compound & symmetry & method & result \\
\hline
orthorhombic Ba1 O8 Pb1 S2 & Pmc2$_{1}$ & r2SCAN shifted to the HSE06 gap+SOC & direct-transition absorption onset at α = 1 × 10⁴ cm⁻¹ 5.46 eV; calculated absorption onset energy minus bandgap 0.13 eV; direct-transition absorption onset at α = 10 × 10⁴ cm⁻¹ 5.64 eV; direct optical absorption coefficient α at λ = 589 nm 0.00 per μm; limiting efficiency of a 0.5-micrometre-thick solar cell based on the direct absorption spectrum 0.0 % \\
triclinic C$_{12}$H$_{14}$N$_{2}$O$_{2}$S$_{2}$ & P-1 & r2SCAN+rVV10 & calculated VBM–CBM gap 2.96 eV \\
orthorhombic At1 Cl3 & Cmc2$_{1}$ & r2SCAN+rVV10 & electron effective mass along b 1.2 m₀; effective electron mass in the c direction 1.2 m₀; a-axis electron effective mass 6.8 m₀ \\
cubic Co1 Ir1 Nb1 Zn1 & F-43m & r2SCAN & mean atoms-in-molecules (AIM) charge on Nb 1.37 e; mean atoms-in-molecules (AIM) charge on Co -0.12 e; mean atoms-in-molecules (AIM) charge on Ir -1.53 e; mean atoms-in-molecules (AIM) charge on Zn 0.28 e \\
rhombohedral Al1 Cr1 O6 V2 & R3 & r2SCAN+U & Al 3p electron count per atom (filled states) 0.6; occupied Al 3p band centre relative to the VBM -6.05 eV; Cr 3d electron count per atom (filled states) 4.1; occupied Cr 3d band centre relative to the VBM -3.27 eV; V 3d electron count per atom (filled states) 3.1; occupied V 3d band centre relative to the VBM -2.48 eV \\
rhombohedral Ge7 Ir3 Sc1 & R-3c & r2SCAN & V$_{zz}$(Sc) 1.44 ×10²¹ V/m²; EFG asymmetry parameter η at the Sc site 0.00; modulus of the scandium nuclear quadrupole coupling e²Qq/h 7.64 MHz; highest-frequency Sc NQR line 1.64 MHz \\
cubic Au1 La1 Sn1 & F-43m & r2SCAN+SOC & E$_{g}$ (r2SCAN+SOC) 0.11 eV \\
Ir2AgGa2 & P4/mbm & r2SCAN & Ir 5d electron count per atom (filled states) 8.1; E$_{F}$-referenced center of mass of the occupied Ir 5d partial DOS -2.59 eV; Ag 4d electron count per atom (filled states) 9.8; E$_{F}$-referenced center of mass of the occupied Ag 4d partial DOS -4.54 eV; Ga 4s electron count per atom (filled states) 1.1; E$_{F}$-referenced center of mass of the occupied Ga 4s partial DOS -7.30 eV \\